Computed values

According to RPBE//r2SCAN+rVV10, the reaction Ga(CH3)3(g) + NH2* → NH(Ga(CH3)2)* + CH4(g) (exchange with a surface group; the two bonds swap partners) at a surface Al atom on otherwise clean AlN(10-10) surface (N-H at a neighbouring site, 1.23 nm² periodic surface cell) (remark: not checked against measurements; includes a rearrangement after desorption; other bonds change too; the reference surface relaxed to a lower form; the surface rearranged as it relaxed) has a desorption energy of the volatile product of -1.04 eV.
At the HISS level, Si on Al's site near the interface of amorphous Al2O3 on amorphous InGa3Zn2O8 (0.3 Å into the amorphous InGa3Zn2O8 from interface 1, at a site bonded to 5 O, Fermi level at the VBM of amorphous InGa3Zn2O8, against Si and fcc Al) (remark: one site in one model; a hybrid's energy for a metal is a doubtful reference; not checked against measurements) shows a formation energy of the defect with charge q = +1 of -3.03 eV.
At the ωB97X-D3(BJ) level, the reactant complex of the gas-phase abstraction InCl3 + GeH3 → InCl2 + GeH3Cl (doublet) shows an In-Cl bond length (bond that breaks during the reaction) of 2.31 Å, a Mayer bond order of the In–Cl bond broken in the reaction of 0.99, a Ge–Cl distance (bond formed in the reaction) of 3.84 Å and a Mayer bond order for the germanium–chlorine bond established in the course of the reaction of 0.03.
According to BEEF-vdW on rev-vdW-DF2 geometries, an ordered monolayer of the thiol C8H18S (R-SH → RS* + ½ H2, R = octyl) on clean Al(111) (molecular coverage 4.84 nm⁻², 1 per periodic cell) (remark: not checked against measurements) has a work function of the bare surface of 4.32 eV.
According to r²SCAN, cubic SrTiO3 (Pm-3m) with Cl on 4.17% of the O sites (2.1×10²¹ cm⁻³) (periodic array of neutral dopants, at the undoped r2SCAN lattice, no spin-orbit coupling) (remark: the same calculation in HSE06 missed its lab check; forms that distort the whole host were lower) has a calculated shift in bandgap energy from the undoped to the doped crystal (host-like band edges) of 0.125 eV.
At the level of a mean-field microkinetic model on optB88-vdW//rev-vdW-DF2 (worse than guessing on published processes), thermal ALD of Mo2N on Mo/N-terminated β-Mo2N(001) from Mo(CO)6, then N2H4 (doses: 10 Pa for 2 s then 100 Pa for 10 s, with 5 s purges) (remark: this model missed its lab check; the model lacks some of a nitride's states, so a lack of growth may be false; growth from the precursor alone may be false; the model has no sink for the precursor's carbon, so any that stays limits growth; saturation is unsure, as dense layers rebuild the surface; unlimited, CVD-like growth from an endless supply of gas, off the film's composition, with solid C favoured; the amount may depend on the film's assumed reach; the precursor alone deposits more if its residues can form a compound) shows a net Mo growth per cycle at 300 °C of 650 atoms/nm² and a net N growth per cycle at 300 °C of 650 atoms/nm².
At the LC-ωPBE-D3(BJ)/SMD//B3LYP-D4 level, the aqueous cleavage of the Si-Si bond of Si(SiH3)F2-SiH3 (a cluster model of silicon) by F⁻ (1 further explicit water, etchant at 1 mol/L, associative path) (remark: this method missed its lab check; no saddle was found, so a constrained structure stands in for it; with so few waters the separated reactants lie too high, so the etchant seems too reactive) shows a ΔG‡ of TS3 for Si–O formation with H transfer at 25 °C, measured from the separated reactants of 34.9 kJ/mol.
According to r2SCAN+rVV10, the band of the antisymmetric W-F stretch of F bonded to Mo and W (the higher in wavenumber of 2 such; one mode per cell) at the reacting site before the step WF4* → WF3* + F* (earlier: WF6 dissociates at its bond to F, then the fragment gives F to the face) on clean Mo(110) (computational cell 1.1 nm² in area) has a mean internuclear distance r of the bonds taking part in the stretch of 1.956 Å and a k_∥ (Cartesian, interatomic, along the bond) of 14.6 eV/Å².
At the B3LYP-D4/C-PCM level, the aqueous cleavage of the Ge-Ge bond of Ge(GeH3)(OH)2-GeH3 (a cluster model of germanium) by OH⁻ (4 further explicit waters, etchant at 1 mol/L, associative path) (remark: this method missed its lab check; ωB97M-V's barriers for Ge and SiGe are far above those from measured etch rates) shows a ΔG at 25 °C from the lower to the upper of the two points defining the ωB97M-V barrier of 74.2 kJ/mol.
At the r2SCAN+rVV10 level, free-standing 2H-MoSe2 monolayer with C replacing one Se atom and a neighbouring Se atom missing from the same plane (remark: not checked against measurements) shows a formation energy when neutral (from graphite and solid Se) of 6.19 eV.
According to HSE06 on r2SCAN geometries, cubic BN (F-43m) with Zn on 1.56% of the B sites (1.3×10²¹ cm⁻³) (periodic array of neutral dopants, at the undoped r2SCAN lattice, no spin-orbit coupling) (remark: not checked against measurements; its carriers are neither clearly free nor bound; the valence band edge is ill-defined) has a calculated VBM-referenced mean energy of the in-gap impurity band (IB) for minority spin of 0.49 eV, a calculated lower edge of the minority-spin impurity band in the gap relative to the VBM of 0.38 eV, a calculated in-gap impurity band (IB) upper edge for minority spin (VBM = 0) of 0.61 eV, a minority-spin in-gap impurity band filling of 56 %, a projection of the spin-down (minority) in-gap impurity band onto the Zn atom of 16 % and a fraction of the minority-spin in-gap impurity band localized on the nearest neighbors of Zn of 38 %.
According to HSE06 ΔSCF on r2SCAN+rVV10 geometries, an N atom (in C11H24N3Zr; bonded to H, 2 C and Zr) of reacted ZrCp(NMe2)3 (turned into C11H24N3Zr (with H from the slab, on O)) on Si3N4(0001) (β phase, OH: 6.0 nm⁻², NH: 6.0 nm⁻²) (coverage = 0.67/nm2) (remark: its lab check passed, but had no case like this; the surface is metastable, as it has a lower form; other products may be lower) has a N 1s BE (vs. E_vac of the adsorbate-free surface, one-point calibration to experiment) of 405.19 eV and a binding energy offset of the nitrogen 1s photoemission peak from the substrate's own peak of 2.29 eV.
At the r2SCAN ΔSCF on HSE06 geometries level, an Al atom (bonded to 4 N at 1.87 to 1.91 Å; 2.3 Å from the defect's centre; 0.9 Å into the Al0.25Ga0.75N from the interface at the N face (000-1) of GaN) at interstitial H (charge +1; 2.3 Å into the Al0.25Ga0.75N from the interface at the N face (000-1) of GaN) in a stack of fully strained Al0.25Ga0.75N on (0001) GaN (remark: atoms' shifts narrowly missed their lab check; one small model of the interface; the alloy is an ordered stand-in; the frozen core made Al's shifts 12% off in test molecules) shows an Al 2p chemical shift relative to the same atom in the absence of the defect of 0.37 eV.
According to r²SCAN, a C dangling bond (backed by three Si, a C adatom over a second-layer C) with added Cl near the interface of SiO2 on the polar faces of 4H-SiC (0.4 Å into the a-SiO2 from interface 1, (0001) Si face of 4H-SiC in contact with SiO2) (remark: one site in one model; the site was built around H, so may be tight; a lower structure may be missing; not checked against measurements) has a passivation reaction energy referenced to Cl2 molecules, with the Fermi level at midgap of 4H-SiC (negative = exothermic) of -0.87 eV and an energy of passivation by HCl with release of 1/2 H2 (exothermic if negative), Fermi level at mid-gap of 4H-SiC of 0.09 eV.
According to r²SCAN, an O atom (bonded to 2 Ga and 1 Zn; 2.80 Å from the defect) at an O vacancy holding one H (charge -1; as H on metal; the missing O was bonded to 2 Ga and 1 Zn; nearest metals Ga at 1.9 Å, Zn at 2.1 Å, Ga at 2.6 Å, Zn at 3.0 Å and Zn at 3.1 Å) in amorphous Ga-Zn oxide (Ga:Zn = 1:1) (remark: such values missed their lab check; a learned potential made the glass; metals trap two of the electrons) has a ¹⁷O C_Q of 4.97 MHz and an EFG asymmetry parameter η of 0.50.
According to HSE06, the La_Hf-Ga_Hf associate in ordered Hf0.5Zr0.5O2 in Pc, #7 (polar orthorhombic phase, Hf and Zr in alternate (001) planes, charge -1, spin 1/2, about C1 symmetry, nucleus: Zr with 7 O at 2.05 to 2.24 Å, 2.24 Å from the atom with the most spin) (remark: this charge is never the stable one; the isotropic part lacks core polarization) has an axial hyperfine parameter b of ⁹¹Zr (defined by A∥ = a + 2b) of 0.55 MHz.
According to harmonic transition-state theory on optB88-vdW//rev-vdW-DF2, H2* dissociation to 2 H* on Cp/Ir(111) at 1.2 Cp/nm² (slab area 1.61 × 10⁻¹⁴ cm² per cell) (remark: the same calculation in rev-vdW-DF2 missed its lab check on clean surfaces' barriers; the saddle is mainly another motion than the bond's breaking) has a log10 of the forward rate constant in s⁻¹ at 200 °C of 10.8, a log10 of the forward rate constant in s⁻¹ at 300 °C of 11.1, a log10 of the forward rate constant in s⁻¹ at 400 °C of 11.3, a log10 of the reverse rate constant in s⁻¹ at 300 °C, per site at unit coverages of 6.1 and a log10(s_r) at 300 °C, with s_r the reactive sticking coefficient without blocking by the layer of -1.0.
According to RPBE//rev-vdW-DF2, the reaction Hf(MeCp)(CH3)* → Hf(MeCp)* + CH3* on Si-terminated HfSi(210) (axes b < c < a) has a forward activation barrier from the adsorbed reactant of 1.38 eV.
According to HSE06, an interstitial O atom near the interface of Al2O3 with GaN(0001) (5.9 Å into the GaN from interface 1, the Ga face, (0001), of GaN against Al2O3, bonded to 4 Ga at charge +2, bonded to 3 Ga + 1 N at charge 0) (remark: one site in one model; the defect moves or rebonds away from this site) has a M_tot (spin) for charge state +2 of 2 μB, a shortest bond length of the O atom, to Ga, charge state +2 of 1.964 Å, an IAO charge of the O atom, charge state +2 of -0.70 e and a Hirshfeld spin on the main spin-bearing atom, N, q = +2 of 0.74 μB.
At the PBEsol level, interfacial Ru in the Mo(110)/N-TaN(0001) coincidence interface (N-terminated TaN, WC structure type) (1 solute per 1.05 nm², 15:14 surface unit cell match, twist angle 0.4°, TaN strain 1.4% and -0.7%) (remark: the same calculation in r2SCAN missed its lab check; an idealized interface, with no sites tried inside the TaN; the fracture surfaces are metastable) shows a solute-induced change in the work of separation per solute atom in the Rice-Wang model, solute on the TaN side after fracture (negative = embrittling) of 0.93 eV.
At the r2SCAN ΔSCF on r2SCAN+rVV10 geometries level, a surface O atom (bonded to H and Si, and to Al of the adsorbate; level with the adsorbate-free surface's top heavy atom) beside intact adsorbed Al(OEt)3 on α-cristobalite SiO2(101) with 4.9 single silanols per nm² (coverage 0.61 per nm²) (remark: its lab check passed, but had no case like this) shows an O 1s BE (vs. E_vac of the adsorbate-free surface, one-point calibration to experiment) of 539.93 eV, a binding energy offset of the oxygen 1s photoemission peak from the substrate's own peak of 1.95 eV, an initial-state part of BE(O 1s) − BE(substrate O 1s) of 1.68 eV and a core-hole screening contribution to the O 1s BE shift relative to the substrate signal of 0.27 eV.
According to PW6B95-D3(BJ)//ωB97X-D3(BJ), the precursor complex in the gas-phase ligand metathesis of Ga(CH3)2F with Al(CH3)3 giving Ga(CH3)3 and Al(CH3)2F (total electron spin 0) (remark: not checked against measurements) has a ΔH(298 K) relative to separated reactants of -51.1 kJ/mol.
According to PBEsol, Ti substituting for Sc at the Al3Sc(111)/N-terminated TiN(111) coincidence interface (1 solute per 0.87 nm², 1:4 surface unit cell match, twist angle 0°, TiN strain -3.4% and -3.4%) (remark: the same calculation in r2SCAN missed its lab check; an idealized interface, with no sites tried inside the TiN; the conductor would break within itself first) has a solute-induced change in the work of separation per solute atom in the Rice-Wang model, solute on the Al3Sc side after fracture (negative = embrittling) of -0.17 eV.
At the r²SCAN level, an O atom (neighbours Ga at 1.87 Å (which has 4 O), Zn at 2.00 Å (4 O), Zn at 2.01 Å (4 O), In at 2.23 Å (3 O); 3.14 Å from the defect) at an O vacancy holding one H (charge -1; as H on metal; the missing O was bonded to 2 In and 2 Zn; nearest metals Zn at 1.8 Å, Zn at 1.9 Å, In at 2.4 Å, In at 3.1 Å and Zn at 3.5 Å) in a-InGaZnO (In:Ga:Zn = 2:1:3) (remark: not checked against measurements; a learned potential made the glass; the structure isn't a minimum in HSE06; it may ionize in a larger cell; metals trap two of the electrons, and in HSE06 such forms are almost never as stable as charge +1; without the cell's charged background, about 0.2 eV higher per unit of positive charge; with the core hole its sign may differ) shows an initial-state O 1s core-level binding energy shift relative to the O average in the defect-free film of 0.19 eV and an O 1s binding energy shift without final-state effects, relative to the same atom in the absence of the defect of -0.48 eV.
At the r2SCAN on HSE06 geometries level, the Vac_N-Sn_Ga associate in GaN (charge +1, spin 1/2, about C1 symmetry, nucleus: Ga with 4 N at 1.94 to 1.96 Å, 5.18 Å from the atom with the most spin) shows a ⁶⁹Ga nuclear quadrupole coupling eQV_zz/h of 7.85 MHz and a site spin magnetisation (Voronoi-cell integration) of 0.009 electrons.
According to PBEsol on HSE06 geometries, the Si_In-Mg_In associate in bixbyite In2O3 (charge +1, spin 1/2, on the In site with 6 O at a mean 2.18 Å and the In site with 6 O at a mean 2.19 Å, about C1 symmetry, nucleus: In with 6 O at 2.13 to 2.34 Å, 2.13 Å from the atom with the most spin) (remark: a lower, rearranged state exists; the isotropic part lacks core polarization) has an isotropic hyperfine coupling constant a_iso for ¹¹⁵In of -134 MHz and a ¹¹⁵In dipolar hyperfine coupling T (A∥ = A_iso + 2T) of -2.43 MHz.
At the one-shot HSE06 on r2SCAN+rVV10 orbitals and geometries level, a free-standing La2O3 (0001) thin film of 6 cation layers (hexagonal, P-3m1) (p(2×2), bare surfaces, 1 Lu_La per 53 Å² cell in the top cation layer, hkl on a = 3.9, b = 3.9, c = 6.1 Å) (remark: the same calculation in r2SCAN+rVV10 missed its lab check) shows a Lu segregation energy relative to the film centre, negative when favourable of 0.360 eV per Lu.
At the r2SCAN+rVV10 level, one Xe atom in amorphous-phase GeSe2 (energetically preferred site in one glass model, centered 3.31 Å from the nearest atom of the unperturbed network, closest approach Xe–Se at 3.61 Å, guest at rest) (remark: a learned potential made the glass) shows a highest harmonic normal-mode frequency of the gas species with the glass network fixed of 70 cm^-1, a 2nd highest harmonic frequency of the guest (host atoms fixed) of 60 cm^-1 and a harmonic wavenumber ν̃ of the 3rd highest guest mode in a rigid glass matrix of 50 cm^-1.
According to PBEsol on HSE06 geometries, the point defect Mo_Si in 4H-SiC (4H polytype, charge 0, spin 1, on the quasi-cubic site of Si, about C3v symmetry, nucleus: C with 3 Si at 1.87 Å and 1 Mo at 2.07 Å, 2.07 Å from the atom with the most spin) has an A_iso(¹³C) of -11.3 MHz, an anisotropic ¹³C HFC A_aniso (A∥ = A_iso + 2A_aniso) of -0.23 MHz and a site spin magnetisation (Voronoi-cell integration) of 0.052 electrons.
According to HSE06, the point defect Ti_i in ordered ZnSe0.25S0.75 in P-43m, #215 (alloy with an ordered atomic arrangement) (remark: a lower state may be missing; less sure for a partly filled d or f shell; a charge may not be stable; the host's gap may be too narrow; this method missed its lab check) has a transition level ε(3+/2+) measured from the VBM of 0.29 eV and a transition level ε(3+/2+) measured down from the CBM of 2.74 eV.
According to ωB97M-V/SMD//B3LYP-D4, the aqueous oxidation of the Ge-Si bond of Ge(OH)2-Si on an edge of a ten-atom cage cut from silicon and capped with H, as on a (100) face, with Si elsewhere (a cluster model of SiGe) by H2O2 (3 further explicit waters, etchant at 1 mol/L, multistep oxidation) (remark: this method missed its lab check; ωB97M-V's barriers for Ge and SiGe are far above those from measured etch rates) has a Gibbs free energy barrier at 25 °C (largest rise from the reactants or any preceding minimum) of 84.6 kJ/mol, a log₁₀(k_TST/s⁻¹) per bond (25 °C, [etchant] = 1 M) of -2.0 and a base-10 logarithm of the second-order rate constant per bond in L/(mol·s) from the Eyring equation at 25 °C and infinite dilution of -2.0.
At the HSE06 level, Fe on Y's site in cubic Y2O3 in Ia-3 (on the Y site with 6 O neighbours at a mean 2.28 Å, net spin 5 μB at charge 0 and 4 μB at charge -1) (remark: the host also self-traps holes; such energies were too low in their lab check) shows a photon energy of vertical emission on hole capture at charge -1, if radiative of 2.06 eV and a vertical photoionization energy for hole emission from charge state 0 of 4.52 eV.